DFT results

the dissociation step *CHCCHC → *CHCCH + *C on the (100) facet of Rh was studied in harmonic transition-state theory on RPBE//rev-vdW-DF2, where its 200 °C forward rate constant, log10(k/s⁻¹) equals 4.0, its 300 °C forward rate constant, log10(k/s⁻¹) equals 5.6, its 400 °C forward rate constant, log10(k/s⁻¹) equals 6.8 and its log₁₀(k_−1/s⁻¹), reverse step, per site with θ = 1 for each reacting adsorbate, T = 300 °C equals 2.3. the reaction Ru(C6H6)(chd)* → Ru(cyclo[CCHCHCHCHCH])(chd)* + H* on Al-terminated RuAl(100) precovered with 1.9 CH3CH(CH2)CH3 per nm² (1.61 nm² cell, chd: 1,3-cyclohexadiene) was studied in harmonic transition-state theory on optB88-vdW//rev-vdW-DF2 (remark: the same calculation in rev-vdW-DF2 missed its lab check on clean surfaces' barriers; the barrier may be too low, as DFT didn't follow the whole path; may be too fast, as any rise to the separated fragments isn't counted), where its 200 °C forward rate constant, log10(k/s⁻¹) equals 8.6, its 300 °C forward rate constant, log10(k/s⁻¹) equals 9.3 and its 400 °C forward rate constant, log10(k/s⁻¹) equals 9.9.